bare NiAl(110), surface Ni atom (bonded to 6 Al and 4 Ni, and to Si of the adsorbate; 0.2 Å below the adsorbate-free surface's top heavy atom) beside intact adsorbed SiF4, coverage 1.08 per nm² by RPBE ΔSCF on r2SCAN+rVV10 geometries (remark: its lab check passed, but had no case like this; partly dissociated, with a bond stretched by over 18%) => core-level Ni 2p3/2 binding energy (from the Fermi level, calibrated to one measured line) 853.31 eV, core-level Ni 2p3/2 binding-energy shift (relative to the substrate's own line) 0.44 eV
bare NiSi (010) substrate (Pnma axes, b < a, c), surface Ni atom (bonded to H and 5 Si, and to Si of the adsorbate; 0.2 Å above the adsorbate-free surface's top heavy atom) beside reacted SiH4 (split into SiH3 (on Ni and Si) and H (on Si)), surface concentration Γ = 0.89 nm⁻² by RPBE ΔSCF on r2SCAN+rVV10 geometries (remark: its lab check passed, but had no case like this; the thin slab distorts; the surface is metastable, as it has a lower form; its calibration, in a metal, may not carry over; other products may be lower) => core-level Ni 2p3/2 binding energy (from the Fermi level, calibrated to one measured line) 853.15 eV